Computed values

We ran r²SCAN on the V_N–V_Ga complex in alpha-GaN (in its lowest form at each charge) (remark: not checked against measurements) and found that its algebraically smallest eigenvalue of P_ij, the elastic dipole tensor, in the 0 charge state (positive if the crystal expands) is 6.9 eV, its intermediate eigenvalue of the elastic dipole tensor in charge state 0 (positive for lattice expansion) is 10.1 eV and its maximum eigenvalue of the elastic dipole tensor P_ij for q = 0 (positive = expansive) is 10.8 eV.

When O2 as a molecular interstitial in an amorphous oxide with cation composition In:Ga = 2:1 (at a site beside a void where it rests at charge 0 as a triplet O2 molecule, with O bonded to In at 2.40 Å, and O bonded to In at 2.63 Å) is calculated with HSE06 (remark: a learned potential made the glass; not checked against measurements, and a related check on crystals missed; one site in one model), the transition level ε(0/2-) measured down from the CBM is 0.78 eV, the transition level ε(0/1-) measured down from the CBM is 1.32 eV and the transition level ε(1-/2-) measured down from the CBM is 0.24 eV.